Computed values

r2SCAN+rVV10 gives C4H4BaO6 [P2_1/c, #14] a shortest H–O distance of 0.98 Å, a shortest H–C distance of 1.09 Å, a shortest C–O distance of 1.25 Å and a shortest Ba–O distance of 2.66 Å.
r2SCAN+rVV10 predicts that CuNiMnTe3 [P2_1/m, #11] has a shortest Ni–Te distance of 2.51 Å, a distance between nearest copper atoms of 2.58 Å, a shortest Cu–Te distance of 2.59 Å and a shortest Mn–Te distance of 2.68 Å.